CaGe2 (space group P63mc) by PBEsol => volume 23.1 Å³/atom
W2MoSi6 (space group C2/m, No. 12), uniaxially strained by +1.2% along [001] by BLYP (remark: doubtful) => density of states within about 0.2 eV of the Fermi level 0.084 states/eV per atom
Si3C2Sn (space group P3m1, No. 156), (0001)-plane biaxial strain: +2.4% by PBEsol => density of states within about 0.2 eV of the Fermi level 0.065 states/eV per atom
SiC (space group P63/mmc, No. 194), ε = +2% along [11-20], all other strain components zero by PW91 => density of states within about 0.2 eV of the Fermi level 0.109 states/eV per atom
rhombohedral perovskite BiAlO3 by PBE => density 8.237 g/cm³, mean distance to the nearest neighbour 1.982 Å, lattice constant a 5.424 Å, lattice constant c 13.48 Å, mean distance from the Al site to its 6 nearest neighbours 1.948 Å; vs experimental value: density 8.201 g/cm³ (perovskite, from unit-cell volume), a = 5.375, c = 13.393 Å (trigonal)
InGa3Sb4 (space group Pm, No. 6) by r2SCAN => computed band gap 0.00 eV; vs experimental value: Ga0.75In0.25Sb (alloy, F-43m): band gap 0.5 eV (polycrystal, 300 K, electrical and optical)
LuSi2NbO8 (space group I-4m2, No. 119), (001)-plane biaxial strain: -3% by PBEsol => lattice constant a 6.394 Å, lattice constant c 6.046 Å, density 6.073 g/cm³, mean distance to the nearest neighbour 1.693 Å, shortest distance from Lu to its first shell of neighbours 2.083 Å, longest distance from Lu to its first shell of neighbours 2.334 Å
PdCoSi4 (space group P4/mmm, No. 123) by PBE => volume 14.4 Å³/atom
FeCrGe (space group P63/mmc) by PET-OMat-S (machine-learned potential) => volume 13.1 Å³/atom
ScAlGa2N4 (space group Pm, No. 6) by PET-OMat-S (machine-learned potential) => bulk modulus 161 GPa
Al5InSb6 (space group P31m, No. 157), (0001)-plane biaxial strain: -2% by PET-OMat-S (machine-learned potential) => energy relative to the unstrained cell 8.129 meV/atom, mean in-plane stress, positive in tension -2.136 GPa
BaCaTa2O6 (space group I-42m, No. 121) by r2SCAN => density of states within about 0.2 eV of the Fermi level 0.246 states/eV per atom